Calculated properties

CaZnMnN2 (P3m1), (0001) facet | DFT (r2SCAN) (remark: may be polar) | surface formation energy: 0.91 J m-2
AlMoSiO5 (Pmc21), (101) facet | DFT (r2SCAN) (remark: may be polar) | surface formation energy: 1.40 J m-2
Li4SrIn4Ge4 (P-3m1), (10-13) surface | DFT (r2SCAN) | surface formation energy: 0.55 J m-2
ScCuSn (F-43m), (331) surface | DFT (r2SCAN) | surface formation energy: 1.65 J m-2
LaCd2 (P6/mmm), (11-22) facet | DFT (r2SCAN) (remark: perhaps lowered by a distortion) | surface formation energy: 0.81 J m-2
Ba4TiTa3O12 (P4/mmm), (100) facet | DFT (PBEsol) | surface formation energy: 1.26 J m-2
RbCO2N4 (C2/c), (021) facet | r2SCAN+rVV10 | surface formation energy: 0.31 J m-2
cesium strontium iodide (Cmcm), (130) facet | DFT (r2SCAN) | surface formation energy: 0.15 J m-2
AlP3O6F6 (R-3c), (10-10) facet | r2SCAN+rVV10 | surface formation energy: 0.05 J m-2
Be2SiSe4 (I-4), (101) facet | r2SCAN+rVV10 (remark: may be polar) | surface formation energy: 0.81 J m-2
barium titanium sulfide (Cmc21), (110) facet | DFT (r2SCAN) (remark: perhaps lowered by a distortion) | surface formation energy: 0.31 J m-2
CuNi4O5 (C2/m), (10-2) surface | r2SCAN+U | surface formation energy: 0.96 J m-2
Zr3O (Cmc21), (001) facet | DFT (PBEsol) | surface formation energy: 1.86 J m-2
magnesium telluride (P4/nmm), (001) facet | r2SCAN+rVV10 | surface formation energy: 0.13 J m-2
LaMoN3 (Cm), (112) facet | DFT (r2SCAN) | surface formation energy: 1.20 J m-2
HfNbMn4 (P63mc), (11-21) facet | DFT (PBEsol) | surface formation energy: 3.17 J m-2
PbSnSe2 (R-3m), (21-34) facet | r2SCAN+rVV10 | surface formation energy: 0.37 J m-2
B14Se5 (Cm), (110) facet | r2SCAN+rVV10 (remark: may be polar) | surface formation energy: 1.51 J m-2
chlormanganokalite (potassium hexachloromanganate(II)), (10-11) facet | r2SCAN+U+rVV10 | surface formation energy: 0.35 J m-2
K3TiMn2Sb3Te (Cm), (111) surface | r2SCAN+rVV10 (remark: may be polar) | surface formation energy: 0.38 J m-2
CuFe2O2F4 (P42/mnm), (210) facet | r2SCAN+rVV10 (remark: may be polar) | surface formation energy: 1.16 J m-2
MnFe6Si (Cmmm), (021) surface | DFT (r2SCAN) | surface formation energy: 2.48 J m-2
inverse perovskite rubidium auride oxide, (310) facet | DFT (r2SCAN) | surface formation energy: 0.25 J m-2
LiLaGe (P63mc), (10-13) surface | DFT (r2SCAN) | surface formation energy: 0.98 J m-2
Mn4Rh3Pt (R-3m), (11-20) facet | DFT (r2SCAN) | surface formation energy: 1.95 J m-2
Pt5Cd4In8 (Amm2), (051) facet | DFT (r2SCAN) | surface formation energy: 0.80 J m-2
Co7Pt (Fm-3m), (331) surface | DFT (r2SCAN) | surface formation energy: 2.40 J m-2
BC3N (R3m), (11-20) facet | DFT (r2SCAN) | surface formation energy: 4.40 J m-2
K18VAs5S24 (P-4), (100) facet | DFT (r2SCAN) | surface formation energy: 0.27 J m-2
Y3Rh2Sb3 (R-3m), (01-15) surface | DFT (r2SCAN) | surface formation energy: 1.06 J m-2
Mn5PdPt4 (C2/m), (100) facet | DFT (r2SCAN) | surface formation energy: 2.00 J m-2
Co3Ni24Ge5 (Pm-3m), (100) surface | DFT (r2SCAN) | surface formation energy: 2.20 J m-2